At the PBEsol + dilute-defect thermodynamics with r2SCAN vibrations level, Y vacancy in Al3Y [P63/mmc] (remark: the same calculation in r2SCAN missed its lab check on diffusion in compounds) shows a base-10 logarithm of the equilibrium number of defects per lattice site at 400 °C in the stoichiometric compound of -14.4, a log₁₀ of the thermal-equilibrium defect concentration per lattice site at 400 °C for an 0.2 at.% Al excess of -7.7 and a log₁₀ of the thermal-equilibrium defect concentration per lattice site at 400 °C for an 0.2 at.% Y excess of -24.4.

According to RPBE + dilute-defect thermodynamics with r2SCAN vibrations, a silicon monovacancy in trimolybdenum silicide [Pm-3n, #223] (remark: the same calculation in r2SCAN missed its lab check on diffusion in compounds) has a base-10 logarithm of the equilibrium number of defects per lattice site at 400 °C in the stoichiometric compound of -20.5, a log₁₀ of the thermal-equilibrium defect concentration per lattice site at 400 °C for an 0.2 at.% Mo excess of -14.3 and a log₁₀ of the thermal-equilibrium defect concentration per lattice site at 400 °C for an 0.2 at.% Si excess of -26.8.

According to RPBE + dilute-defect thermodynamics with r2SCAN vibrations, an aluminum antisite on the scandium site in scandium trialuminide [Pm-3m, #221] (remark: not checked against measurements) has a base-10 logarithm of the equilibrium number of defects per lattice site at 400 °C in the stoichiometric compound of -10.9, a log₁₀ of the thermal-equilibrium defect concentration per lattice site at 400 °C for an 0.2 at.% Al excess of -3.3 and a log₁₀ of the thermal-equilibrium defect concentration per lattice site at 400 °C for an 0.2 at.% Sc excess of -18.2.

At the PBEsol + dilute-defect thermodynamics with r2SCAN vibrations level, a silicon antisite on the zirconium site in dizirconium silicide [I4/mcm, #140] (remark: not checked against measurements) shows a base-10 logarithm of the equilibrium number of defects per lattice site at 400 °C in the stoichiometric compound of -17.6, a log₁₀ of the thermal-equilibrium defect concentration per lattice site at 400 °C for an 0.2 at.% Si excess of -2.7 and a log₁₀ of the thermal-equilibrium defect concentration per lattice site at 400 °C for an 0.2 at.% Zr excess of -35.2.